| crystal | space group | functional | modulus of elasticity in shear [GPa] | Young's modulus [GPa] | Poisson ratio (ν) | density [g cm⁻³] | bulk modulus of elasticity [GPa] | universal anisotropy index A^U |
|---|---|---|---|---|---|---|---|---|
| Ba4Hf3S10 | I4/mmm | r²SCAN+rVV10 | 39.1 | 99.5 | 0.27 | 5.35 | 72.5 | 0.49 |
| Pd2N2F3 | C2/m | r²SCAN+rVV10 | 13.1 | 34.6 | 0.32 | 4.68 | 16.0 | 17 |
| Ta-Nb-W compound Ta₆NbW₅ | Immm | DFT-r2SCAN | 65.3 | 180 | 0.38 | 17.1 | 244 | 0.13 |
| La-Pd-Ga compound LaPd₆Ga₄ | P6̄m2 | DFT-r2SCAN | 42.1 | 115 | 0.36 | 9.56 | 139 | 0.11 |